Simulation summary

[DFT-r2SCAN] Nb3VS10 [No. 6]: electron band mass = 1.32 mₑ
[GLLB-SC] wurtzite zinc(II) selenide, +3% strain applied along the [11-20] axis: electron band mass = 0.12 mₑ [experimental value: unstrained ZnSe (zincblende, F-43m): electron mass 0.17 m_e (300 K, density-of-states)]